First-principles data

* a-HfO₂ on a-InGa₃Zn₂O₈, mean line of the regular O atoms inside the amorphous HfO2 in a stack: HSE06 ΔSCF (remark: one small model of the interface; includes this model's interface dipole) O 1s binding energy relative to the valence band maximum of amorphous InGa₃Zn₂O₈, calibrated to one measured peak 527.16 eV
* elemental silicon, Cu interstitial (Cuᵢ), defects of charge +1, ignoring scattering from mobile carriers: HSE06 (partly with r2SCAN force constants) + T-matrix and Boltzmann transport (remark: the same calculation in r2SCAN missed its lab check on dopants that give free carriers) defect density required to reduce the lattice thermal conductivity by 10% at 300 K 4.2e+18 cm⁻³, defect density required to reduce the lattice thermal conductivity by 50% at 300 K 9.7e+19 cm⁻³
* CH₂NH₂* → CH₂NH* + H* on the Si-terminated tetragonal MoSi₂(112) surface: r2SCAN+rVV10//rev-vdW-DF2 (remark: the same calculation in rev-vdW-DF2 missed its lab check; the surface itself rearranges) energy barrier for the surface reaction from the adsorbed initial state 1.05 eV
* (101)-oriented α-cristobalite SiO₂ with a single-silanol surface concentration of 4.9 × 10¹⁴ cm⁻², C atom (in C5MoO5; bonded to O and Mo; C-O 1.15 Å, C-Mo 2.04 Å; one of 4 alike) of the adsorbed product of the step Mo(CO)6 → Mo(CO)5* + CO, adsorption density 0.61 nm⁻²: r2SCAN ΔSCF on r2SCAN+rVV10 geometries (remark: not checked against measurements; the product may have lower forms) core-level C 1s binding-energy shift (relative to C bonded to O and Mo in gaseous hexacarbonylmolybdenum) -1.11 eV, initial-state part of the C 1s shift (relative to C bonded to O and Mo in gaseous hexacarbonylmolybdenum) -0.41 eV, final-state (screening) part of the C 1s shift (relative to C bonded to O and Mo in gaseous hexacarbonylmolybdenum) -0.70 eV